CaNiAl (Pnma) by r2SCAN => width of hyperbolic range 0.00 eV, mean interband ε2 from 800 to 2500 nm 38
Zn₂GaAl₃ (P6₃/mmc) by r2SCAN => width of hyperbolic range 0.00 eV, mean interband ε2 from 800 to 2500 nm 141